Simulation summary

Task: estimate the r2SCAN result for the (110) surface of In17Sn12 (space group I-43m).
Answer: r2SCAN energy change on adsorption of CO<sub>2</sub> without dissociation -0.08 eV

Q: What does RPBE give for the (112) surface of SrRhSn4 (space group Cmcm)?
A: The surface energy is 0.4 J/m^2.

Q: What does band alignment (HSE06, as a correction to r2SCAN+rVV10) give for the (110) surface of wurtz-stannite AgCd<sub>2</sub>GaS<sub>4</sub>?
A: The minimum band offset relative to InP (HSE06) is -0.11 eV, the HSE06 hole injection barrier from InP at the lowest-energy surface is 0.94 eV and the E<sub>CBM</sub> − E<sub>CBM</sub>(InP) for the most stable facet in HSE06 is -0.11 eV.

Task: estimate the the study of a defect (r2SCAN, against HSE06's band edges) result for Fe replacing Al (FeAl) in Bi<sub>3</sub>Al<sub>5</sub>O<sub>12</sub> (space group Ia-3d, no. 230).
Answer: formation energy of the defect with the Fermi level at mid-gap, under growth conditions that favour it 0.07 eV and formation energy of the defect on its preferred site (Fermi level at midgap, most favourable chemical potentials) 0.07 eV

Task: estimate the r2SCAN result for the (110) surface of DyNiGe<sub>2</sub> (space group Cmcm, no. 63) (no spin).
Answer: surface energy 1.2 J/m^2

Task: estimate the r2SCAN result for the (111) surface of Nb<sub>3</sub>Ge<sub>2</sub> (space group P4/mbm, no. 127).
Answer: surface energy 1.9 J/m^2

Q: What does the study of a defect (r2SCAN, against HSE06's band edges) give for Ge on P's site in Cu3PSe2S2 (space group Pmn21)?
A: The formation energy of the defect with the Fermi level at mid-gap, under growth conditions that favour it is 0.09 eV.

Q: What does RPBE give for the (110) surface of Nb6PtCu (space group Pm-3) (slab: large)?
A: The C adsorption energy (RPBE) is 0.39 eV.

Task: estimate the r2SCAN result for the (211) surface of Ni5GeSi (space group P4/mmm) (no spin).
Answer: vacuum work function 4.7 eV

Q: What does r2SCAN give for the (210) surface of TaRhSi (space group Pnma)?
A: The vacuum work function is 4.7 eV.

Task: estimate the r2SCAN+rVV10 result for the (21-30) surface of Nb3SbTe3 (space group P63/m).
Answer: surface energy 1.0 J/m^2

Task: estimate the PBEsol result for the (11-1) surface of Sc<sub>4</sub>V<sub>23</sub>NiGe<sub>24</sub> (space group C2, no. 5) (no spin).
Answer: surface energy 2.0 J/m^2

Task: estimate the r2SCAN result for LaPd<sub>3</sub>Te<sub>4</sub> (space group Pm-3n, no. 223).
Answer: volume per atom 27 Å^3/atom

Task: estimate the r2SCAN result for Ga4TeSe3 (space group P63mc).
Answer: bulk modulus 21 GPa

Q: What does r2SCAN+rVV10 give for Ag2CdSiSe3S (space group Pc)?
A: The magnetic moment is 0.0 μ_B/atom.

Task: estimate the r2SCAN+rVV10 result for Sc4In2N (space group I4/mmm).
Answer: bulk modulus 84 GPa